{"formula": "a Si dangling bond (backed by three O) near the interface of nitrided SiO2 on Si0.75Ge0.25(110) strained to Si", "case": "6.1 Å into the amorphous SiO2 from interface 1, Fermi level at the VBM of Si0.75Ge0.25, against H2 molecules", "xc": "HISS", "remark": "one site in one model; not checked against measurements", "formation energy relative to the H-passivated site (q = +1) [eV]": 1.73, "formation energy relative to the H-passivated site (q = 0) [eV]": 2.02, "formation energy relative to the H-passivated site (q = -1) [eV]": 4.28}
{"formula": "SiO2/Si(001) (model 4)", "case": "Si dangling bond (backed by three Si, a model of the Pb1 centre) near the interface, 0.8 Å into the Si from interface 2, Fermi level at the VBM of Si, against H2 molecules", "xc": "r2SCAN", "remark": "one site in one model; not checked against measurements", "formation energy relative to the H-passivated site (q = +1) [eV]": 1.29, "formation energy relative to the H-passivated site (q = 0) [eV]": 1.00, "formation energy relative to the H-passivated site (q = -1) [eV]": 1.79}
{"formula": "C dangling bond (backed by three Si) near the interface of nitrided SiO2 on 4H-SiC(11-20)", "case": "0.8 Å into the 4H-SiC from interface 2, Fermi level at the VBM of 4H-SiC, against H2 molecules", "xc": "r2SCAN", "remark": "one site in one model; not checked against measurements", "formation energy relative to the H-passivated site (q = 0) [eV]": 2.08, "formation energy relative to the H-passivated site (q = -1) [eV]": 3.42}
{"formula": "Si dangling bond (backed by three N) near the interface of SiO2 on Si3N4 (model 2)", "case": "2.3 Å into the amorphous Si3N4 from interface 1, Fermi level at the VBM of amorphous Si3N4, against H2 molecules", "xc": "HSE06", "remark": "one site in one model; not checked against measurements", "formation energy relative to the H-passivated site (q = +1) [eV]": 0.39, "formation energy relative to the H-passivated site (q = 0) [eV]": 1.78, "formation energy relative to the H-passivated site (q = -1) [eV]": 4.47}
{"formula": "a Ge dangling bond (backed by three O) near the interface of nitrided GeO2 on Ge(001)", "case": "5.1 Å into the amorphous GeO2 from interface 1, Fermi level at the VBM of Ge, against H2 molecules", "xc": "HSE06", "remark": "one site in one model; the defect moves or rebonds away from this site; not checked against measurements", "formation energy relative to the H-passivated site (q = +1) [eV]": 0.93}